Simulation summary

When Al₂Cu₃Ni₃ (P4̄m2) is calculated with PET-OMat-S (machine-learned potential) (remark: without LO-TO splitting), the maximum zone-center phonon frequency (no LO-TO splitting) is 319 cm⁻¹.